Computed values

ErNi2Al3 (P6/mmm) by r2SCAN meta-GGA → perceptual lightness L* 75, CIE 1976 a* coordinate -6, CIE 1976 b* coordinate 7, colour coordinate C* (CIELAB) 9
Ag2Mg3Ca (P63/mmc, no. 194) by r2SCAN meta-GGA → perceptual lightness L* 89, CIE 1976 a* coordinate 3, CIE 1976 b* coordinate -3, colour coordinate C* (CIELAB) 4
AlAu2Sc (P63/mmc, no. 194) by r2SCAN meta-GGA → perceptual lightness L* 72, CIE 1976 a* coordinate 2, CIE 1976 b* coordinate -4, colour coordinate C* (CIELAB) 5
NiCuAl (Pnma) by r2SCAN meta-GGA → perceptual lightness L* 81, CIE 1976 a* coordinate -3, CIE 1976 b* coordinate 12, colour coordinate C* (CIELAB) 12
CuRhLaCa (Amm2, no. 38) by r2SCAN meta-GGA → perceptual lightness L* 77, CIE 1976 a* coordinate 0.00, CIE 1976 b* coordinate 0.00, colour coordinate C* (CIELAB) 1
GaPdLi2 (F-43m, no. 216) by r2SCAN meta-GGA → perceptual lightness L* 93, CIE 1976 a* coordinate -4, CIE 1976 b* coordinate 19, colour coordinate C* (CIELAB) 19
La4Ga2C (I4/mmm) by r2SCAN meta-GGA → perceptual lightness L* 80, CIE 1976 a* coordinate -2, CIE 1976 b* coordinate 3, colour coordinate C* (CIELAB) 4
Ni2Zr2Ge (P4/mbm, no. 127) by r2SCAN meta-GGA → perceptual lightness L* 79, CIE 1976 a* coordinate -1, CIE 1976 b* coordinate 0.00, colour coordinate C* (CIELAB) 1
Ni7Hf3As4 (C2/m, no. 12) by r2SCAN meta-GGA → perceptual lightness L* 75, CIE 1976 a* coordinate 2, CIE 1976 b* coordinate 2, colour coordinate C* (CIELAB) 3
Ga4In3 (I4/mmm, no. 139) by r2SCAN meta-GGA → perceptual lightness L* 97, CIE 1976 a* coordinate 0.00, CIE 1976 b* coordinate 0.00, colour coordinate C* (CIELAB) 0.00
ZrLa3 (I4/mmm, no. 139) by r2SCAN meta-GGA → perceptual lightness L* 87, CIE 1976 a* coordinate 0.00, CIE 1976 b* coordinate 0.00, colour coordinate C* (CIELAB) 0.00
La3Te5 (P63/mcm, no. 193) by r2SCAN+rVV10 → perceptual lightness L* 67, CIE 1976 a* coordinate -2, CIE 1976 b* coordinate -5, colour coordinate C* (CIELAB) 6
Ni3SiP (Pmc21, no. 26) by r2SCAN meta-GGA → perceptual lightness L* 80, CIE 1976 a* coordinate -1, CIE 1976 b* coordinate 5, colour coordinate C* (CIELAB) 5
RhCu2Se2S (C2/m, no. 12) by r2SCAN meta-GGA → perceptual lightness L* 73, CIE 1976 a* coordinate -3, CIE 1976 b* coordinate 6, colour coordinate C* (CIELAB) 6
WNi5Cu2 (I4/mmm) by r2SCAN meta-GGA → perceptual lightness L* 85, CIE 1976 a* coordinate 1, CIE 1976 b* coordinate 2, colour coordinate C* (CIELAB) 2
YPd9Au2 (P4/mmm) by r2SCAN meta-GGA → perceptual lightness L* 80, CIE 1976 a* coordinate 5, CIE 1976 b* coordinate 3, colour coordinate C* (CIELAB) 5
HfIrPdZn (F-43m) by r2SCAN meta-GGA → perceptual lightness L* 72, CIE 1976 a* coordinate 5, CIE 1976 b* coordinate 7, colour coordinate C* (CIELAB) 9
Ni4HfSc2Si4 (Immm, no. 71) by r2SCAN meta-GGA → perceptual lightness L* 76, CIE 1976 a* coordinate -3, CIE 1976 b* coordinate 5, colour coordinate C* (CIELAB) 5
Rh4TiMg3 (R-3m, no. 166) by r2SCAN meta-GGA → perceptual lightness L* 78, CIE 1976 a* coordinate 1, CIE 1976 b* coordinate 0.00, colour coordinate C* (CIELAB) 1
AlZnPtCo (F-43m, no. 216) by r2SCAN meta-GGA → perceptual lightness L* 85, CIE 1976 a* coordinate -1, CIE 1976 b* coordinate 11, colour coordinate C* (CIELAB) 11
Ga2RuMg6 (P-62m, no. 189) by r2SCAN meta-GGA → perceptual lightness L* 86, CIE 1976 a* coordinate 0.00, CIE 1976 b* coordinate 3, colour coordinate C* (CIELAB) 3
Ga3Ni2Ca4 (C2/m, no. 12) by r2SCAN meta-GGA → perceptual lightness L* 79, CIE 1976 a* coordinate 1, CIE 1976 b* coordinate 5, colour coordinate C* (CIELAB) 5
Ag5S2F (Cm, no. 8) by r2SCAN meta-GGA → perceptual lightness L* 62, CIE 1976 a* coordinate 0.00, CIE 1976 b* coordinate 4, colour coordinate C* (CIELAB) 4
CuY4TeSe2 (P2/m, no. 10) by r2SCAN+rVV10 → perceptual lightness L* 63, CIE 1976 a* coordinate 8, CIE 1976 b* coordinate 11, colour coordinate C* (CIELAB) 13
In3Rh2NiY3 (P-62m, no. 189) by r2SCAN meta-GGA → perceptual lightness L* 78, CIE 1976 a* coordinate -6, CIE 1976 b* coordinate 2, colour coordinate C* (CIELAB) 6
ErV2Ga4 (I4/mmm) by r2SCAN meta-GGA → perceptual lightness L* 78, CIE 1976 a* coordinate -1, CIE 1976 b* coordinate -1, colour coordinate C* (CIELAB) 1
Sc5Mg2Pd2Ag (P4/mbm) by r2SCAN meta-GGA → perceptual lightness L* 79, CIE 1976 a* coordinate 0.00, CIE 1976 b* coordinate 3, colour coordinate C* (CIELAB) 3
Tl4PoSe5 (I4/m) by r2SCAN+rVV10 → perceptual lightness L* 84, CIE 1976 a* coordinate -2, CIE 1976 b* coordinate 6, colour coordinate C* (CIELAB) 7
Bi8AuPt3 (R-3, no. 148) by r2SCAN+rVV10 → perceptual lightness L* 85, CIE 1976 a* coordinate -2, CIE 1976 b* coordinate 0.00, colour coordinate C* (CIELAB) 2
Y8AsP3Te4 (R-3m) by r2SCAN+rVV10 → perceptual lightness L* 58, CIE 1976 a* coordinate 0.00, CIE 1976 b* coordinate -4, colour coordinate C* (CIELAB) 4
AgTa3 (Cmmm, no. 65) by r2SCAN meta-GGA → perceptual lightness L* 82, CIE 1976 a* coordinate 2, CIE 1976 b* coordinate 9, colour coordinate C* (CIELAB) 9
Sn3InNi (C2/m, no. 12) by r2SCAN meta-GGA → perceptual lightness L* 88, CIE 1976 a* coordinate 0.00, CIE 1976 b* coordinate 1, colour coordinate C* (CIELAB) 1